polar orthorhombic (Pca21) ZrO2 with La on 3.12% of the cation sites and Cl on 1.56% of the anion sites, stress-free, one quasi-random Zr31LaO63Cl cell by r2SCAN+rVV10 => volume per cation site 34.56 Å³, ⟨δ_polar⟩ of the anions from fluorite sites 0.294 angstrom